At the DD-PBE0 on r2SCAN geometries level, interstitial Y in Si-rich a-SiN:H (13 at.% H) (total charge +1, EF halfway between the band edges, sample mean over cells with the metal at each cell's lowest-energy site) (remark: not checked against measurements; the glass is a bond-switching model) shows an insertion energy relative to an isolated Y atom of -5.17 eV.

According to optB88-vdW//rev-vdW-DF2, the reaction HCl* → Cl* + H* on Si-terminated IrSi(011) (axes b < a < c) precovered with 12.7 F per nm² (1.57 nm² cell) (remark: the same calculation in rev-vdW-DF2 missed its lab check on clean surfaces' barriers; the surface itself rearranges; the layer rearranges into a lower form than its reference; the layer has a lower arrangement that the search missed; counts from the reactant's rearranged layer; the search may have missed a lower arrangement of the layer; may include a further rebuilding of the surface; the layer is metastable; only an estimate, as no saddle converged) has an activation energy from the adsorbed reactant of 0.18 eV.

According to r2SCAN on HSE06 geometries, Si on N's site next to Si on N's site in beta-Si3N4 (P63/m) (charge +1, spin 1/2, on the N site with 3 Si at a mean 1.73 Å and the N site with 3 Si at a mean 1.73 Å, about C3 symmetry, nucleus: N with 3 Si at 1.72 Å, 6.01 Å from the atom with the most spin) (remark: this charge is never the stable one) has an e²Qq/h (¹⁴N) of -1.88 MHz and an atomic spin population (Voronoi partitioning) of 0.004 electrons.

At the r2SCAN ΔSCF on r2SCAN+rVV10 geometries level, a C atom (in CH3O3S, which has no bond to the surface; bonded to 3 H and S) of reacted MeSO3H (split into CH3O3S (with no bond to the surface) and H (on N)) on amorphous Si₂N₂O slab with 1.7 NH₂/nm², 3.4 OH/nm² and 3.4 NH/nm² on its surface (adsorption density 0.85 nm⁻²) (remark: not checked against measurements; one small patch, and a learned potential made the glass; the surface is metastable, as it has a lower form; other products may be lower) shows a C 1s core-level shift (CLS) referenced to C with 3 H and one S as bonded neighbors in the free methanesulfonic acid molecule of -1.99 eV, an initial-state part of the C 1s shift (relative to C bonded to 3 H and S in gaseous MeSO3H) of -1.09 eV and a final-state (screening) part of the C 1s shift (relative to C bonded to 3 H and S in gaseous MeSO3H) of -0.90 eV.

At the DLPNO-CCSD(T)/CBS//B3LYP-D4 plus ωB97M-V/SMD solvation level, F⁻-induced Si–Si bond scission in the silicon model cluster SiH₂(SiH₃)–SiH₃ in water (with 2 extra explicit water molecules and 1 M etchant, via an associative route) (remark: this method missed its lab check) shows a G(reactant complex) − G(separated reactants) at 25 °C of 32.0 kJ mol⁻¹, a Gibbs free energy change at 25 °C from the separated reactants to transition state 1 (Si-F bond-forming step) of 56.2 kJ mol⁻¹, a Gibbs free energy at 25 °C of adduct intermediate Int1 referenced to the infinitely separated reactants of 47.6 kJ mol⁻¹, a G(INT2) − G(separated reactants) at 25 °C (bond broken, new group on the center) of 86.9 kJ mol⁻¹, a relative Gibbs energy of TS3 at 25 °C (Si-O bond formation and H transfer, separated reactants = 0) of 91.3 kJ mol⁻¹ and a Gibbs free energy of the product complex relative to the separated reactants at 25 °C of -32.0 kJ mol⁻¹.

At the HSE06 level, a Si dangling bond (backed by two Si and one Ge) with added F near the interface of SiO2 on Si0.5Ge0.5(001) strained to Si (at a depth of 0.8 Å in the Si₀.₅Ge₀.₅ from interface 2) (remark: one site in one model) shows a net spin polarization N↑ − N↓ in charge state 0 of 0.00 Bohr magnetons, a minimum bond length at the F atom (F–Si bond), charge state 0 of 1.608 Å and a Q(F) from IAO analysis, charge state 0 of -0.53 e.

At the r2SCAN level, a defect pair of a phosphorus atom occupying a nitrogen lattice site and interstitial fluorine in gallium nitride (charge +1, Cs symmetry, local vibrational mode: the highest of 4, shared by the defect's F and P) (remark: may lie within the host's longitudinal optical band) shows a harmonic wavenumber of 775 cm^-1.

According to HSE06 at r2SCAN's lattice, a defect pair of an oxygen atom occupying a nitrogen lattice site and an yttrium atom occupying an aluminum lattice site in aluminum nitride (charge -1, C1 but nearly Cs symmetry, atom: the defect's O, with 3 Al and 1 Y as neighbours) has an Einstein frequency along the stiffest axis (all other atoms fixed) of 745 cm^-1.

At the HSE06 level, a defect pair of a strontium atom occupying a hafnium lattice site and a tantalum atom occupying a hafnium lattice site in orthorhombic hafnium oxide (Pca2₁, No. 29) (charge -2, spin 1/2, about C1 symmetry, nucleus: Sr with 8 O at 2.27 to 3.05 Å, part of the defect, 3.7 Å from the atom with the most spin) (remark: the electron may be partly the host's own; the sign means little, as η is near 1) shows a CQ(⁸⁷Sr) of -45.7 MHz and a quadrupole asymmetry parameter of 0.90.

At the r2SCAN+rVV10 level, the reaction B(C2H5)2* → BH(C2H5)* + C2H4(g) (β-hydride elimination; the group's β H atom goes to the B atom that bore the alkyl) at the two atoms of one dimer (Si-B(C2H5)2 and Si-H) on silicon (001)-2x1 passivated with hydrogen except at the sites involved (2.36 nm² surface cell) shows a change in outward dipole moment per cell from the pre-reaction to the post-reaction surface (any gaseous product removed) of -0.10 e Å.

At the LDA level, layered hexagonal (held flat) Zn0.67Mg0.33O with Be on 4.17% of the cation sites (stress-free, one quasi-random Zn30Mg16Be2O48 cell) (remark: not checked against measurements) shows an energy relative to the wurtzite phase of 65.7 meV per formula unit.

According to r2SCAN+rVV10, the band of the bend of OH bonded to Ga and In (mixed with the bend of OH bonded to two Zn; the lower in wavenumber of 2 such; one mode per cell) at the reacting site before the step O-H* + HfCl4 → O-HfCl3* + HCl on a-InGaZnO₄ surface at a coverage of 6.9 OH/nm² (1.2 nm² supercell) (remark: not checked against measurements; one small patch, and a learned potential made the glass) has a surface-normal component of the infrared intensity per cell of 2.2 km/mol.

At the ωB97M-V/SMD//B3LYP-D4 level, Si-C bond cleavage of the SiF₃-C₆H₅ cluster by molecular HF in aqueous solution (pristine or plasma-exposed low-k film model) (with 3 extra explicit water molecules and 1 M etchant, via an associative route) (remark: this method missed its lab check; the change with temperature is unreliable) shows a ΔG‡ at 80 °C (maximum rise in G from the reactants or any prior minimum) of 121.5 kJ mol⁻¹ and a log₁₀(k_TST/s⁻¹) per bond (80 °C, [etchant] = 1 M) of -5.1.

According to DD-PBE0 on r2SCAN+rVV10 geometries, TiO₂:Be,Sb (rutile, 1 Be_Ti + 2 Sb_Ti in 16 f.u.) (lowest-energy configuration found, zero stress, space group P1) (remark: not checked against measurements; the rutile cell is partly reconstructed; the rutile cell can't hold a distortion that may lower it) has a theoretical electronic band gap of 3.37 eV.

At the harmonic transition-state theory on optB88-vdW//rev-vdW-DF2 level, the reaction Rh(CO)* → Rh* + CO* on Si-terminated MnP-type RhSi(011) (axes b < a < c) precovered with 2.5 Cl per nm² (1.58 nm² surface supercell) (remark: the same calculation in rev-vdW-DF2 missed its lab check on clean surfaces' barriers) shows a lg(k_fwd/s⁻¹) at 200 °C of -1.4, a lg(k_fwd/s⁻¹) at 300 °C of 1.1, a lg(k_fwd/s⁻¹) at 400 °C of 2.8 and a 300 °C reverse rate constant per site at unit coverages, log10(k/s⁻¹) of 7.9.

At the HSE06 on r2SCAN geometries level, an In atom (bonded to 5 O; 3.87 Å from the defect) at interstitial H (charge -1; as H on metal; nearest metals Zn at 1.7 Å, In at 1.9 Å, Zn at 2.5 Å, Ga at 2.9 Å and In at 3.2 Å) in amorphous mixed oxide of indium, gallium and zinc in the atomic proportions 5:1:3 (remark: such values missed their lab check, which had only other elements; a learned potential made the glass; usually not the lowest form at this charge) shows a ¹¹⁵In quadrupole coupling C_Q (eQV_zz/h) of 262 MHz.